Computed values

Pmn21 AgCd2GaS4(010) on R-3m TlErS2(0001) by r²SCAN+rVV10 with HSE06 band edges (remark: 4f levels left out) → valence offset (film less substrate) -1.29 eV, conduction offset (film less substrate) -0.87 eV
InGaSb2(100) (P-4m2) [zincblende (110)]/ZrOS(110) (P2_13) heterojunction by r²SCAN+rVV10 with HSE06 band edges → valence offset (film less substrate) 2.31 eV, conduction offset (film less substrate) -1.06 eV